the gas-phase dissociation TeH(OtBu) → TeH + OtBu was studied in B2GP-PLYP-D3(BJ)//ωB97X-D3(BJ) (remark: not checked against measurements), where its bond dissociation energy D_0 equals 2.13 eV.
Within CCSD(T)//ωB97X-D3(BJ), the gas-phase dissociation GeH3(NHtBu) → GeH2(NHtBu) + H (remark: not checked against measurements) is found to have a bond dissociation energy D_0 of 3.44 eV.
the gas-phase dissociation Ti(NMe2)3(O2CH) → Ti(NMe2)3 + O2CH was studied in PBE0-D3(BJ)//ωB97X-D3(BJ) (remark: not checked against measurements), where its bond dissociation energy D_0 equals 4.79 eV.
Within PBE0-D3(BJ)//ωB97X-D3(BJ), WCl₅(NiPr₂) → WCl₄(NiPr₂) + Cl (gas phase) (remark: not checked against measurements) is found to have a bond dissociation energy D_0 of 1.89 eV.
Within ωB97M-V//ωB97X-D3(BJ), the gas-phase dissociation S(NHMe)(NEtMe) → S(NEtMe) + NHMe (remark: not checked against measurements) is found to have a bond dissociation energy D_0 of 2.26 eV.
Within ωB97M-V//ωB97X-D3(BJ), the gas-phase dissociation Sc(SMe)3 → Sc(SMe)2 + SMe (remark: not checked against measurements) is found to have a bond dissociation energy D_0 of 3.71 eV.